Computed values

Task: estimate the LAK on r2SCAN geometries result for an In atom (bonded to 6 O; 3.41 Å from the defect) at an O vacancy (charge +2; the missing O was bonded to 3 In; nearest metals In at 2.1 Å, In at 2.2 Å, In at 2.5 Å, In at 3.4 Å and In at 3.8 Å) in amorphous In2O3 (remark: such values missed their lab check, which had only other elements; a learned potential made the glass).
Answer: ¹¹⁵In nuclear quadrupole coupling constant (C_Q) 202 MHz